DFT results

* the aqueous conversion of [Ti(C7H4O3)(OH)2(H2O)2] (distorted octahedral, singlet, ligand bound by 1 carboxyl O and 1 phenolic O) to [Ti(C7H4O3)(OH)2(H2O)] (trigonal bipyramidal, singlet, ligand bound by 1 carboxyl O and 1 phenolic O), balanced by liquid water; ligand, in any protonation state: salicylate: ωB97M-V/SMD//B3LYP-D4 with no outer waters (remark: not checked against measurements) standard Gibbs free energy change at 25 °C 1.9 kJ/mol
* aqueous conversion of [Cu(C2H3N)(H2O)3]⁺ (distorted tetrahedral, singlet, ligand bound by 1 N) to [Cu(C2H3N)(H2O)2]⁺ (trigonal planar, singlet, ligand bound by 1 N), balanced by liquid water; ligand, in any protonation state: acetonitrile: LC-ωPBE-D3(BJ)/SMD//B3LYP-D4 with no outer waters (remark: not checked against measurements) standard Gibbs free energy change at 25 °C -8.4 kJ/mol